{"compound": "tetragonal GaCuBaP2", "space_group": "I-4m2", "system": "+1% uniaxial strain along [100], other dimensions held", "method": "SevenNet-0 (machine-learned potential)", "energy relative to the unstrained cell [meV/atom]": 0.621, "uniaxial stress, positive in tension [GPa]": 0.932}
{"compound": "Ni2OSI2", "space_group": "Pmm2", "method": "optB88-vdW", "density of states within about 0.2 eV of the Fermi level [states/eV per atom]": 0.576}
{"compound": "orthorhombic GeSc2SeTe3", "space_group": "Imm2", "system": "-1.5% uniaxial strain along [010]", "method": "PET-OMAD-S+D3(BJ) (machine-learned potential)", "energy relative to the unstrained cell [meV/atom]": 2.912, "uniaxial stress, positive in tension [GPa]": -2.524}
{"compound": "monoclinic ordered Ga0.5Al0.5Sb", "space_group": "Cm", "system": "+0.8% biaxial strain in the (001) plane", "method": "LDA", "remark": "doubtful: the gap is so narrow that the bands may be inverted", "mean electron mass [m_e]": 0.07}
{"compound": "cubic ordered Al0.75In0.25N", "space_group": "Pm-3m", "method": "HSE06", "calculated band gap [eV]": 3.36}
{"compound": "rhombohedral ordered ZnSe0.4Te0.6", "space_group": "R3m", "method": "Stillinger-Weber (force field)", "lowest optical phonon at the zone centre (negative if imaginary) [cm⁻¹]": 39.55}
{"compound": "hexagonal K2Cs", "space_group": "P63/mmc", "system": "-3% biaxial strain in the (0001) plane, other dimensions held", "method": "PBEsol", "density of states within about 0.4 eV of the Fermi level [states/eV per atom]": 0.697, "mean in-plane stress, positive in tension [GPa]": -0.588}
{"compound": "orthorhombic Ru6MgAs2P2", "space_group": "Amm2", "method": "PET-MAD-S 1.6 (machine-learned potential)", "lowest optical phonon at the zone centre (negative if imaginary) [cm⁻¹]": 95.67}
{"compound": "cubic NbVK2O6", "space_group": "Fm-3m", "method": "vdW-DF", "remark": "doubtful", "mean electron mass [m_e]": 0.39}
{"compound": "trigonal ordered Ga0.5Al0.5N", "space_group": "P3m1", "system": "P3m1 order with 38% unlike pairs", "method": "HSE06@PBE", "calculated band gap [eV]": 3.90}
{"compound": "TiWN", "space_group": "P3m1", "system": "+3% uniaxial strain along [0001]", "method": "PET-OMAD-S (machine-learned potential)", "volume [Å³/atom]": 12.0}
{"compound": "tetragonal TaAlPb2O6", "space_group": "P4/mmm", "method": "SevenNet-l3i5+D3(BJ) (machine-learned potential)", "lowest optical phonon at the zone centre (negative if imaginary) [cm⁻¹]": 45.25}